Computed values

1. bare Ru(0001) slab, tetrakis(tert-butoxo)hafnium adsorbed on a full inhibitor layer of butylphosphonic acid (bound by BuPO3H2 → PC4H10O3* + ½ H2; 5.7 per nm²), less one molecule per cell,, 1.57 nm² cell, gas at 10 Pa: transition-state theory on rev-vdW-DF2//r2SCAN+rVV10 (remark: not checked against measurements; the reference layer relaxed to a lower form; with estimated vibrations) log10 of the equilibrium fractional coverage by the intact molecule, ignoring reactions (250 °C) -10.5